Computed values

crystal, symmetry, system, method, remark, result
"hydroxylated bixbyite In2O3(111), with 3.4 bridging OH per nm²", -, "band of the bend of OH bonded to two In (one mode per cell) at the reacting site before the step O-H* + SiMe3(NMe2) → O-SiMe3* + HNMe2, 1.8 nm² cell", rev-vdW-DF2, such values missed their lab check in r2SCAN+rVV10, harmonic frequency 743 cm-1
P21/c monoclinic phase of Hf0.5Zr0.5O2 with Ge dopants occupying 9.38% of cation sites, -, "zero pressure, one Zr15Hf14Ge3O64 SQS", HSE06 on r²SCAN+rVV10 geometries, not checked against measurements, "top of the occupied states relative to that of the polar Pca2_1 phase, anion-aligned 0.04 eV; anion-aligned conduction band edge, with the polar Pca21 phase's conduction band edge as zero -0.20 eV"
h-boron nitride, P63/mmc, "vacancy–H complex (V_N–H_i), at the measured lattice, charge -1, spin 1/2, about Cs symmetry, nucleus: B with 1 H at 1.17 Å and 2 N at 1.43 Å, 2.64 Å from the atom with the most spin", PBEsol on HSE06 geometries, -, a_iso(¹¹B) 22.5 MHz; A_dip(¹¹B) (A∥ = A_iso + 2A_dip) 2.57 MHz; boron-11 quadrupole coupling constant (QCC) 4.49 MHz; integrated spin magnetization in the atom's Voronoi volume 0.026 electrons
elementary step CHOH* → COH* + H* on the Ni-terminated (100) surface of δ-Ni2Si (axes b < a < c), -, -, rev-vdW-DF2, not checked against measurements, energy of reaction with all species adsorbed separately 0.34 eV
non-crystalline AlN, -, "one H2O molecule, static structure, most stable location in one simulation box, center-to-nearest-atom distance in undisturbed glass: 2.15 Å, shortest contact: H···N 1.44 Å", r²SCAN+rVV10, "a learned potential made the glass; for the intact gas, which may also react with the glass", "ω_harm of the guest (7th highest mode, fixed host) 520 cm-1; ω_harm of the guest (8th highest mode, fixed host) 420 cm-1; ω_harm of the guest (9th highest mode, fixed host) 250 cm-1"
zincblende cadmium sulfide, -, Ge-on-S substitution, r²SCAN with HSE06 band edges, an unsure finite-size correction, (+4/+2) transition level above the valence band 0.71 eV; (+4/+2) transition level below the conduction band 1.40 eV
the gas-phase dissociative electron attachment e⁻ + Te(SiMe3)Cl → Te(SiMe3) + Cl⁻, -, -, PBE0-D3(BJ)//ωB97X-D3(BJ), not checked against measurements, thermochemical threshold at 0 K -0.89 eV
4H-silicon carbide, -, "Ca-on-Si substitution, energetically preferred configuration in each charge state", HSE06 hybrid DFT, not checked against measurements, "formation enthalpy change ΔH_f of the defect (q = -1, E_F = E_VBM) at -1.5% hydrostatic volumetric strain 307 meV; formation enthalpy change ΔH_f of the defect (q = -1, E_F = E_VBM) at +1.5% hydrostatic volumetric strain -303 meV; strain-induced shift in formation energy under -2% in-plane biaxial strain on (001), q = -1, E_F = E_VBM 717 meV; strain-induced shift in formation energy under +2% in-plane biaxial strain on (001), q = -1, E_F = E_VBM -924 meV; ΔE_form (-1% strain, uniaxial stress ∥ [100], q = -1, E_F at VBM, most stable orientation) 85 meV; ΔE_form (+1% strain, uniaxial stress ∥ [100], q = -1, E_F at VBM, most stable orientation) -207 meV"